First-principles data

| Compound | Case | Theory | Remark | IR intensity per cell from the dynamic dipole normal to the surface [km/mol] |
|---|---|---|---|---|
| α-cristobalite SiO$_{2}$(101) with a single-silanol density of 4.9 nm⁻² | band of the bend of OH bonded to Si (mixed with the Si-O stretch of OH bonded to Si; 2 modes per cell) at the reacting site before the step O-SiMe3* + GaMe3 → O-GaMe2* + SiMe4 (earlier: SiMe3(NMe2) binds at O-H and loses NMe2 as HNMe2), 1.6 nm² cell | rev-vdW-DF2 | not checked against measurements | 210 |